DFT results

r2SCAN+rVV10 run on LiOsO3 [R-3c] finished: formation enthalpy = -1.5 eV per atom
DFT (LDA) run on Sc2Ge2S5 [P-3m1, no. 164] (remark: doubtful: it includes the strain energy of another functional's geometry) finished: formation enthalpy = -1.2 eV per atom